Computed values

| Crystal | Symmetry | Case | Functional | Remark | Formation energy [eV] |
|---|---|---|---|---|---|
| PbSiGe2 | R3m | neutral Ge vacancy (next to 3 Pb and 1 Si), 28-atom cell, from the pure elements | MS2 | doubtful: it includes the strain energy of another functional's geometry | 0.12 |
| PbCdSnTe3 | P3m1 | neutral Pb interstitial, 24-atom cell, from the pure elements | DFT-PBEsol | doubtful | 1.45 |
| Na₂MgSn | No. 194 | neutral magnesium vacancy (VMg), under +1.5% of biaxial strain in the (0001) plane, 32-atom cell, from the pure elements | DFT-PBEsol | doubtful | 1.05 |
| Cd₈SSeTe₆ | No. 25 | neutral tellurium vacancy (VTe) (site 3 of 3), 32-atom cell, from the pure elements | DFT-r2SCAN | doubtful: it includes the strain energy of another functional's geometry | 2.80 |
| SiC (carborundum) | No. 194 | neutral silicon vacancy (VSi), 36-atom cell, Si-rich | DFT-PBEsol | - | 2.67 |
| φ-AgIn2 | I4/mcm | neutral Ag vacancy, 24-atom cell, Ag-rich | PET-OMAD-S (machine-learned potential) | - | 0.41 |
| ordered Sn₀.₅Ge₀.₅O₂ | No. 65 | neutral oxygen vacancy (VO) (next to 2 Ge and 1 Sn), 24-atom cell, from the pure elements | DFT-PBE | doubtful: it includes the strain energy of another functional's geometry | 3.58 |
| In₃AlP₃Sb | No. 38 | neutral aluminum vacancy (VAl), 32-atom cell, from the pure elements | PET-OMat-S+D3(BJ) (machine-learned potential) | - | 2.92 |